| Crystal | Space group | Method | Volume [Å³/atom] |
|---|---|---|---|
| Be2Ni3O8 | No. 166 | r2SCAN+U+rVV10 | 8.2 |
| chalcopyrite CuBS2 | - | hybrid DFT (HSE06) | 14.2 |
| Al2SnS4 | No. 15 | hybrid DFT (HSE06) | 23.1 |
| Co4Cr2O9 | No. 165 | DFT (r2SCAN) | 8.8 |